Compound; Symmetry; Theory; Enthalpy of formation [eV/atom]
tetragonal Rb2CdZrO4; I-4, #82; r2SCAN+D3(BJ); -2.27